Simulation summary

SnGe (F-43m) by DFT (PBEsol) -> bulk modulus K 52 GPa
trigonal GaInAs2 (P3m1), (11-20) biaxial strain, ε = +1.5% by DFT (PBEsol) (remark: without LO-TO splitting) -> ω_max(Γ) 240 cm^-1
orthorhombic Al4Co2MoW (Pmm2), (001) biaxial strain, ε = -1% by vdW-DF-cx (remark: not the ground state) -> mean density of states in a window of roughly ±0.2 eV centred on EF 0.799 states/eV per atom, electron spin polarization in an energy window around EF 4.00 %, maximum local spin moment 0.394 μ_B
rhombohedral Ga2In2Se3Te (R3m) by PBE+D3(BJ) -> volume per atom 28.0 Å³/atom
rutile TiO2 (P42/mnm) by SCAN -> bulk modulus K 237 GPa [measured: bulk modulus 203 GPa (rutile, isothermal, pressure derivative assumed 4, static compression)]
rhombohedral V2Ti3N5 (R-3m), +2% axial strain in the [0001] direction by DFT (PBEsol) -> volume per atom 9.0 Å³/atom
orthorhombic InCuSSe (Pmm2) by DFT (PBEsol) -> volume per atom 22.4 Å³/atom
WVS3Se (P3m1), +3% uniaxial strain along [11-20] by PBE+D3(BJ) -> mean density of states in a window of roughly ±0.2 eV centred on EF 0.244 states/eV per atom, electron spin polarization in an energy window around EF -36.95 %, maximum local spin moment 0.670 μ_B, strain energy 8.774 meV/atom, tension-positive uniaxial stress 5.134 GPa
Nb2SSe3, sheet, on the lattice of Mo2SSe3 by DFT (PBE) -> mean density of states in a window of roughly ±0.2 eV centred on EF 0.915 states/eV per atom
rhombohedral In2CuCoLi4 (R3m) by RPBE -> net magnetic moment μ 0.05 μB/atom
orthorhombic TiZrSrBaO6 (Pmm2), (001) biaxial strain, ε = +1.5% by DFT (PBEsol) -> CBM effective mass 1.52 m0
rhombohedral AlInCdO4 (R3m), +2% axial strain in the [0001] direction by TPSS (remark: doubtful: the differences between the cells may be largely numerical noise or rounding) -> harmonic mean of the directional hole effective masses 2.677 m0
tetragonal barium aluminum tantalate (P4/mmm), (001) biaxial strain, ε = +1% by MACE-MPA-0 (machine-learned potential) -> volume per atom 13.5 Å³/atom
trigonal HfSiCSn (P3m1), in the unit cell of GeSiCSn by rSCAN -> mean density of states in a window of roughly ±0.2 eV centred on EF 0.152 states/eV per atom, ⟨vF⟩ 6.043 10⁵ m/s
orthorhombic Sn2SSe (Amm2) by DFT-LDA -> volume per atom 24.1 Å³/atom
BaSrHf2O6 (Pmm2), +2% biaxial strain in the (100) plane by DFT (PBE) (remark: doubtful) -> harmonic mean of the directional hole effective masses 1.558 m0
CdBe4S4Te (R3m) by PET-OMat-S (machine-learned potential) -> lowest Γ-point phonon frequency excluding acoustic modes (imaginary reported as negative) 29.06 cm^-1
tetragonal Li3AgH8N4 (I-4), (001) biaxial strain, ε = -3% by DFT (PBEsol) -> volume per atom 7.9 Å³/atom
orthorhombic WTiSi4 (F222) by DFT (PBEsol) -> mean density of states in a window of roughly ±0.2 eV centred on EF 0.333 states/eV per atom
GaTe, sheet, on the lattice of GaSe by PW91 -> E_vac − E_CBM 3.68 eV
cubic Y3BePS4 (P-43m), (001) biaxial strain, ε = -1.5% by DFT (PBEsol) -> calculated energy gap 1.53 eV
tetragonal Ge3Si (P-4m2) by DFT (PBE) -> a-axis length 4.022 Å, c 5.683 Å, mass per unit volume 4.443 g/cm3, avg. NN distance rNN 2.452 Å, smallest first-neighbour distance of germanium 2.442 Å, longest center-to-vertex distance in the Ge coordination polyhedron 2.483 Å
Cr2PI (Pmn21), +2% uniaxial strain along [001], other dimensions held by DFT-LDA -> net magnetic moment μ 0.00 μB/atom
Hg3SeTe2 (C222) by PET-OMat-S (machine-learned potential) -> volume per atom 31.0 Å³/atom